Q: What does HSE06 + SOC give for free holes in strontium tetrafluoroborate in No. 164 (remark: The holes are so heavy that they may hop rather than move in bands, which the calculation assumes)?
A: The maximum PF/τ at room temperature is 12 ×10¹⁰ W/(m K² s), the maximum PF/τ at 600 K is 15 ×10¹⁰ W/(m K² s) and the maximum PF/τ at 900 K is 14 ×10¹⁰ W/(m K² s).